Li$_4$Mn$_2$Ti$_3$V$_3$O$_{16}$ (P1) was studied in a learned potential, harmonic, on a structure that the potential relaxed and DFT didn't, where its MLIP-predicted lowest ω$_{opt}$(Γ) (< 0 if imaginary) equals 69 1/cm, its highest Γ-point phonon frequency without LO-TO splitting (machine-learning potential) equals 829 1/cm, its lowest cell-doubling zone-boundary phonon frequency (MLIP, imaginary modes shown as negative) equals 46 1/cm, its MLIP minimum phonon frequency ω$_{min}$ (negative if imaginary, otherwise 0) equals 0 1/cm, its upper limit of the phonon spectrum predicted by an ML potential equals 830 1/cm and its average vibrational frequency calculated with a machine-learned force field equals 402 1/cm.
KCuZrSe3 (Cmcm) was studied in a learned potential, harmonic, on a structure that the potential relaxed and DFT didn't, where its MLIP-predicted lowest ω$_{opt}$(Γ) (< 0 if imaginary) equals 33 1/cm, its highest Γ-point phonon frequency without LO-TO splitting (machine-learning potential) equals 243 1/cm, its lowest cell-doubling zone-boundary phonon frequency (MLIP, imaginary modes shown as negative) equals 17 1/cm, its MLIP minimum phonon frequency ω$_{min}$ (negative if imaginary, otherwise 0) equals 0 1/cm, its upper limit of the phonon spectrum predicted by an ML potential equals 258 1/cm and its average vibrational frequency calculated with a machine-learned force field equals 139 1/cm.
anti-Ruddlesden–Popper Ca$_4$Bi$_2$O (element: O) was studied in a learned potential, harmonic, on a structure that the potential relaxed and DFT didn't, where its MLIP-predicted lowest ω$_{opt}$(Γ) (< 0 if imaginary) equals 64 1/cm, its highest Γ-point phonon frequency without LO-TO splitting (machine-learning potential) equals 345 1/cm, its lowest cell-doubling zone-boundary phonon frequency (MLIP, imaginary modes shown as negative) equals 33 1/cm, its MLIP minimum phonon frequency ω$_{min}$ (negative if imaginary, otherwise 0) equals 0 1/cm, its upper limit of the phonon spectrum predicted by an ML potential equals 415 1/cm and its average vibrational frequency calculated with a machine-learned force field equals 166 1/cm.
Within a learned potential, harmonic, on a structure that the potential relaxed and DFT didn't, δ-AuSn (P63/mmc) (element: Au) is found to have a MLIP-predicted lowest ω$_{opt}$(Γ) (< 0 if imaginary) of 55 1/cm, a highest Γ-point phonon frequency without LO-TO splitting (machine-learning potential) of 168 1/cm, a lowest cell-doubling zone-boundary phonon frequency (MLIP, imaginary modes shown as negative) of 31 1/cm, a MLIP minimum phonon frequency ω$_{min}$ (negative if imaginary, otherwise 0) of 0 1/cm, an upper limit of the phonon spectrum predicted by an ML potential of 183 1/cm and an average vibrational frequency calculated with a machine-learned force field of 95 1/cm.
Al$_4$Se$_3$S$_2$ (C2/m) (element: Al) was studied in a learned potential, harmonic, on a structure that the potential relaxed and DFT didn't, where its MLIP-predicted lowest ω$_{opt}$(Γ) (< 0 if imaginary) equals 100 1/cm, its highest Γ-point phonon frequency without LO-TO splitting (machine-learning potential) equals 376 1/cm, its lowest cell-doubling zone-boundary phonon frequency (MLIP, imaginary modes shown as negative) equals 45 1/cm, its MLIP minimum phonon frequency ω$_{min}$ (negative if imaginary, otherwise 0) equals 0 1/cm, its upper limit of the phonon spectrum predicted by an ML potential equals 404 1/cm and its average vibrational frequency calculated with a machine-learned force field equals 203 1/cm.
Ba$_3$Zn$_4$ (Immm) was studied in a learned potential, harmonic, on a structure that the potential relaxed and DFT didn't, where its MLIP-predicted lowest ω$_{opt}$(Γ) (< 0 if imaginary) equals 41 1/cm, its highest Γ-point phonon frequency without LO-TO splitting (machine-learning potential) equals 134 1/cm, its lowest cell-doubling zone-boundary phonon frequency (MLIP, imaginary modes shown as negative) equals 19 1/cm, its MLIP minimum phonon frequency ω$_{min}$ (negative if imaginary, otherwise 0) equals 0 1/cm, its upper limit of the phonon spectrum predicted by an ML potential equals 144 1/cm and its average vibrational frequency calculated with a machine-learned force field equals 81 1/cm.
Cs$_2$ZrCl$_4$F$_2$ (C2/m) was studied in a learned potential, harmonic, on a structure that the potential relaxed and DFT didn't, where its MLIP-predicted lowest ω$_{opt}$(Γ) (< 0 if imaginary) equals 43 1/cm, its highest Γ-point phonon frequency without LO-TO splitting (machine-learning potential) equals 542 1/cm, its lowest cell-doubling zone-boundary phonon frequency (MLIP, imaginary modes shown as negative) equals 20 1/cm, its MLIP minimum phonon frequency ω$_{min}$ (negative if imaginary, otherwise 0) equals 0 1/cm, its upper limit of the phonon spectrum predicted by an ML potential equals 576 1/cm and its average vibrational frequency calculated with a machine-learned force field equals 164 1/cm.